DFT results

NiAl₂ in Fm3̄m, no. 225 was studied in PBEsol (remark: without LO-TO splitting), where its highest optical phonon frequency at Γ equals 318 cm-1.
Within r2SCAN, ordered GaP₀.₅As₀.₅ in Pmn2₁, no. 31 ((001) biaxial strain, ε = +1%) is found to have a cell volume per atom of 21.7 Å³ per atom.
SrNi2As2 in P4/nmm (on the lattice of SrPt2As2) was studied in PBE, where its average DOS within approximately ±0.2 eV of the Fermi level equals 0.741 states/eV per atom.
Within SevenNet-l3i5 (machine-learned potential), RbSrFe₄As₄ in C2/m, no. 12 is found to have a cell volume per atom of 19.4 Å³ per atom.
Within LDA, B₂AsSb in P4̄m2, no. 115 is found to have a lowest zone-center optical phonon frequency (negative if imaginary) of 155.0 cm-1.
Within LDA, HfSiGeO6 in P2 is found to have a ρ_calc of 3.913 g/cm³, an average nearest-neighbor distance of 1.685 Å, a unit cell dimension a of 5.292 Å, a cell parameter along the b axis of 6.069 Å, a unit-cell parameter c of 5.578 Å and a β (conventional cell) of 117.3 degrees.
tetragonal perovskite PbTiO₃ (-1.5% uniaxial strain parallel to [001]) was studied in GW (G₀W₀@PBE), where its calculated band-gap energy equals 3.55 eV.
Hf₂NbCr₂N₅ in R3m, no. 160 was studied in LDA, where its cell volume per atom equals 9.8 Å³ per atom.
Within PBE, SnO₂ in Pccn, no. 56 is found to have a hole effective mass (harmonic mean over directions) of 0.515 m₀.
HfZrTi2Si4 in Pm (+3% uniaxial strain along [010]) was studied in PBEsol, where its unit cell dimension a equals 5.101 Å, its cell parameter along the b axis equals 3.807 Å, its unit-cell parameter c equals 6.618 Å, its ρ_calc equals 6.172 g/cm³, its average nearest-neighbor distance equals 2.546 Å and its shortest Si–neighbor distance in the first coordination shell equals 2.451 Å.
Within PBEsol, PbSc₂B₂O₇ in R32, no. 155 is found to have a calculated E_g^dir of 4.259 eV.
NbTi₃O₈ in Pmm2, no. 25 ((100) biaxial strain, ε = +1.5%) was studied in LAK, where its average DOS within approximately ±0.4 eV of the Fermi level equals 0.500 states/eV per atom.